We ran DFT-PBEsol on the band of the C-C stretch of CH bonded to two C (mixed with the bend of CH bonded to two C; the highest in wavenumber of 3 such; one mode per cell) at the reacting site after the step Si-H* + CoCp2 → Si-C5H5* + CoH(C5H5) on Si(100)-(2×1), with one H on each dimer atom (1.2 nm² cell) (remark: not checked against measurements; the product may have lower forms) and found that its I_IR per cell (E ⊥ surface) is 0.2 km/mol.

We ran harmonic transition-state theory on RPBE//rev-vdW-DF2 on the reaction Rh(EtCp)(cod)* → Rh(cyclo[CCH2CH2CHCHCH2CH2CH])(EtCp)* + H* on Rh(211) precovered with 7.9 NH per nm² (1.78 nm² cell, cod: 1,5-cyclooctadiene) (remark: any barrier to entering the layer is left out; may be too fast, as any rise to the separated fragments isn't counted) and found that its log10 of the reactive sticking coefficient at 300 °C, neglecting site blocking by the layer is -19.4.

We ran a collision-limit estimate on r²SCAN-D4//PBE0-D3(BJ) on the gas-phase reaction [Li(OtBu)]2 → 2 Li(OtBu) (remark: not checked against measurements) and found that its upper-bound log10 k(p→∞) at 200 °C, with k in s⁻¹ is -8.3, its upper-bound log10 k(p→∞) at 300 °C, with k in s⁻¹ is -3.7 and its upper-bound log10 k(p→∞) at 400 °C, with k in s⁻¹ is -0.5.

When an O atom (bonded to 3 Ga; 3.31 Å from the defect) at interstitial H (charge +1; as a hydroxyl; nearest metals Ga at 2.5 Å, Ga at 2.6 Å, In at 2.7 Å, Ga at 3.2 Å and Ga at 3.4 Å) in a-InGaO (In:Ga = 1:5) is calculated with DFT-r2SCAN (remark: such values missed their lab check; a learned potential made the glass; includes a lasting rearrangement of the glass), the ¹⁷O quadrupolar coupling constant C_Q is 6.58 MHz and the electric field gradient asymmetry parameter is 0.27.

We ran r²SCAN ΔSCF on r²SCAN+rVV10 geometries on an O atom (in a molecule with no bond to the surface; bonded to H and C; accepting an H bond from O, donating an H bond to O) of intact adsorbed iPrOH on hydroxylated α-quartz SiO2(0001) (9.7 geminal OH/nm²) (coverage 0.70 per nm²) (remark: its lab check passed, but had no case like this) and found that its O 1s BE (vs. E_vac of the adsorbate-free surface, one-point calibration to experiment) is 538.21 eV, its O 1s core-level shift with respect to the substrate line is 0.21 eV, its initial-state contribution to the substrate-referenced oxygen 1s binding-energy shift is -0.12 eV and its final-state contribution to the O 1s core-level shift relative to the substrate peak is 0.33 eV.

We ran r²SCAN on HSE06 geometries on a nearest-neighbor Ti_Hf–Lu_Hf pair in monoclinic hafnium oxide (charge +1, spin 1, about C1 symmetry, nucleus: O with 1 Ti at 2.08 Å and 2 Hf at 2.23 to 2.27 Å, with the most spin) (remark: in a test radical the isotropic part was over 25% off the all-electron value) and found that its Fermi contact hyperfine coupling a_iso of ¹⁷O is -43.4 MHz and its anisotropic ¹⁷O hyperfine coupling constant b (A∥ = a + 2b) is -53.5 MHz.

We ran PBEsol on r²SCAN+rVV10 geometries on a zero-bias MIM junction of FE Hf0.5Zr0.5O2(001) (Pca2_1) with Ti(0001) on both sides (8 cation planes thick, ordered alloy, hcp Ti strained to fit the film, abrupt single-domain model, polarization counted from cubic fluorite, polarized from bottom to top, with one O moved from the film's outermost layer into the electrode at the top interface, one per 79 Å², neutral cell) (remark: the same calculation in r2SCAN+rVV10 missed its lab check; the film became distorted at an interface) and found that its total-energy change for uptake of that oxygen atom by the electrode is -0.76 eV.

We ran harmonic transition-state theory on optB88-vdW//rev-vdW-DF2 on NHN* → NH* + N* on Ir(100) (remark: the same calculation in rev-vdW-DF2 missed its lab check on barriers) and found that its base-10 logarithm of the forward reaction rate constant in s⁻¹ at 200 °C is 8.7, its base-10 logarithm of the forward reaction rate constant in s⁻¹ at 300 °C is 9.5, its base-10 logarithm of the forward reaction rate constant in s⁻¹ at 400 °C is 10.1 and its lg(k_rev/s⁻¹) at 300 °C, site-normalised, unit coverages is 5.1.

We ran r²SCAN+rVV10 on a neutral S atom on Si's site in clean Si(111)-2×2 with adatoms (1.54 nm² cell) (remark: this method missed its lab check; includes a rearrangement of the surface; the dopant has lost some of that site's bonds) and found that its segregation energy, sixth layer → adatom position, negative if favourable is -1.76 eV.

When Sb_Zn in indium gallium zinc oxide in R3m (ordered model, charge +2, 1 unpaired electron, no free-carrier scattering, 1e20 defects/cm³, averaged over directions) is calculated with HSE06 (partly with r²SCAN force constants) + T-matrix and Boltzmann transport (remark: the same calculation in r2SCAN missed its lab check on dopants that give free carriers; the defect's scattering is probably a little low; leaves out scattering by the defect's spin or reorientation; the real, disordered material conducts heat much less well), the κ_L at 200 K is 17.7 W m⁻¹ K⁻¹, the κ_L at 400 K is 9.87 W m⁻¹ K⁻¹ and the κ_L at 600 K is 7.06 W m⁻¹ K⁻¹.

When CHCC* on Al/Ru-terminated RuAl(110) is calculated with r²SCAN+rVV10//rev-vdW-DF2 (remark: the same calculation in rev-vdW-DF2 missed its lab check; the slab's lower magnetic state isn't used), the ΔE_f [CH4(g)/H2(g) reference] is 4.23 eV.

We ran r²SCAN+rVV10 on the reaction Al(acnac)3* → Al vacancy + Al(acnac)3(g) (acnac = 4-iminopent-2-en-2-olate) at a top Al atom (originally bonded to 5 F) on 5-coordinate surface site on α-AlF3(01-12) (1.92 nm² cell) (remark: not checked against measurements; a state may be metastable) and found that its desorption energy of the volatile etch product is 4.49 eV.

When the cleavage of the Si–N bond in the silicon nitride model cluster SiH(OH)2-NHSiH3 by aqueous OH⁻ in the presence of N(CH3)4⁺ (3 further explicit waters, etchant at 1 mol/L, its parts already together, associative path) is calculated with ωB97M-V/SMD//B3LYP-D4 (remark: this method missed its lab check; the change with temperature is unreliable; ωB97M-V's Si-N barriers are far below those from measured etch rates), the Δ‡G at 80 °C (greatest increase from the reactants or any preceding local minimum) is 63.8 kJ/mol and the base-10 logarithm of the per-bond Eyring rate in s⁻¹ at 80 °C and a pre-associated etchant concentration of 1 mol L⁻¹ is 3.4.

When Ca at the coincidence interface of Cu(111) with Ru(0001) (substituting on the most compressed Cu site, one solute atom per 0.72 nm², matched at 13:12 surface cells, rotated by 16.1°, Ru strained by -2.7% and -2.7%) is calculated with DFT-r2SCAN (remark: not checked against measurements; an idealized interface, with no sites tried inside the Ru), the segregation energy relative to a substitutional site in bulk Cu (negative = favorable segregation) is 0.11 eV.

We ran LAK with a full core hole on r²SCAN geometries on an O atom (neighbours Ga at 1.81 Å (which has 4 O), Ga at 1.84 Å (5 O), Zn at 2.06 Å (4 O)) in a-GaZnO (Ga:Zn = 2:1) (defect-free, quenched sample 8, 1 eV broadening, energy scale calibrated to ZnO's measured peak) (remark: not checked against measurements; a learned potential made the glass) and found that its X-ray absorption cross-section σ at O K-edge peak 1 of 2 is 1.12 Mb and its σ_abs at O K-edge peak 2 of 2 is 1.07 Mb.

When a nearest-neighbor V_Ga–Zn_Ga pair in gallium nitride (net spin 3 μB at charge -1 and 2 μB at charge -2) is calculated with DFT-r2SCAN (remark: the spin is unsure; the pair isn't bound at some charges; such values missed their lab check), the E(q = -1, R_eq of q = -2) − E(q = -1, R_eq of q = -1) is 0.36 eV, the Huang–Rhys factor on the q = -1 potential energy surface, starting from the q = -2 structure is 8.1, the energy of the effective phonon mode at charge -1, 1D configuration coordinate for the -1/-2 transition is 33 meV, the E(q = -2, R_eq of q = -1) − E(q = -2, R_eq of q = -2) is 0.38 eV, the Huang–Rhys factor on the q = -2 potential energy surface, starting from the q = -1 structure is 8.0 and the energy of the effective phonon mode at charge -2, 1D configuration coordinate for the -1/-2 transition is 36 meV.

We ran HSE06 ΔSCF on r²SCAN+rVV10 geometries on a surface O atom (bonded to 2 Al, and to Si of the adsorbate; level with the adsorbate-free surface's top heavy atom; one of 2 alike) beside the adsorbed product of the step O-H* + O-SiCl3* → (O)2SiCl2* + HCl (earlier: SiCl4 binds at O-H and loses Cl as HCl) on hydroxylated α-Al2O3(0001) slab carrying 15.3 bridging OH groups per square nanometer of surface (coverage 0.73 per nm²) (remark: its lab check passed, but had no case like this; the product may have lower forms) and found that its O 1s BE (vs. E_vac of the adsorbate-free surface, one-point calibration to experiment) is 534.86 eV and its O 1s core-level shift with respect to the substrate line is 0.71 eV.

When H⁺ fragment ion production via e⁻ + AlH2(NiPr2) → AlH(NiPr2) + H⁺ + 2e⁻ in the gas phase is calculated with CCSD(T)//ωB97X-D3(BJ) (remark: not checked against measurements), the 0 K thermochemical limit for the reaction is 17.25 eV.

When Se_N in beta-silicon nitride (2c (on the threefold axis) N site, charge -1, no free-carrier scattering, 1e20 defects/cm³) is calculated with PBEsol (partly with r²SCAN force constants) + T-matrix and Boltzmann transport (remark: the same calculation in r2SCAN missed its lab check on dopants that give free carriers; the defect's scattering is probably a little low; may not be converged in the phonon mesh; this method makes the pure crystal's conductivity far too high), the lattice thermal conductivity perpendicular to the c axis at 300 K is 47.9 W m⁻¹ K⁻¹ and the c-axis lattice thermal conductivity κ_L at 300 K is 88.0 W m⁻¹ K⁻¹.

When an O atom (bonded to 1 In, 1 Ga and 1 Zn; 3.78 Å from the defect) at interstitial H (charge -1; as H on metal; nearest metals In at 1.8 Å, Ga at 2.5 Å, Zn at 2.7 Å, In at 3.0 Å and Ga at 3.1 Å) in a-In–Ga–Zn–O with cation ratio In:Ga:Zn = 3:2:1 is calculated with DFT-r2SCAN (remark: such values missed their lab check; a learned potential made the glass; usually not the lowest form at this charge; the sign means little, as η is near 1), the ¹⁷O quadrupolar coupling constant C_Q is 5.22 MHz and the electric field gradient asymmetry parameter is 0.94.

When an O atom (bonded to 1 In, 1 Ga and 2 Zn; 3.73 Å from the defect) (the higher in coupling of 2 such) at an O vacancy (charge +2; the missing O was bonded to 2 In and 1 Zn; nearest metals In at 1.7 Å, In at 2.4 Å, Zn at 2.8 Å, Ga at 3.1 Å and Zn at 3.5 Å) in a-In–Ga–Zn–O with cation ratio In:Ga:Zn = 2:1:2 is calculated with DFT-r2SCAN (remark: such values missed their lab check; a learned potential made the glass), the ¹⁷O quadrupolar coupling constant C_Q is 2.62 MHz and the electric field gradient asymmetry parameter is 0.63.

We ran DFT-r2SCAN on Si on C's site next to Si on C's site in 4H-SiC in P63mc (4H polytype, charge 0, Cs symmetry, local vibrational mode: the 2nd highest of 5, mainly a stretch of Si-Si, in a phonon gap) and found that its mode kinetic energy fraction on the 4th-largest contributor of 4 nearby Si atoms is 0.05.

We ran r²SCAN+rVV10 on the etch step *GaBr + HBr(g) → *GaBr-Br + H (on 1 As), where Br is shared with Ga (HBr splitting its H-Br bond; once the site has reacted with 1 HBr) on bare GaAs(110) (1.35 nm² cell) (remark: the molecule first splits at other atoms; the saddle covers only a later part of the step; charges from the smooth valence density) and found that its partial charge (Bader) on the reacting gallium at the transition state is 1.02 e, its partial charge (Bader) on the reacting arsenic at the transition state is -0.24 e, its partial charge (Bader) on the reacting bromine at the transition state is -0.58 e and its partial charge (Bader) on the reacting hydrogen at the transition state is -0.19 e.

When BCl3 adsorbed on bare TiC(100) (coverage 0.82 per nm², intact) is calculated with r²SCAN+rVV10, the net Bader charge of the adsorbate is -0.14 e and the change in surface work function due to the adsorbate is 0.53 eV.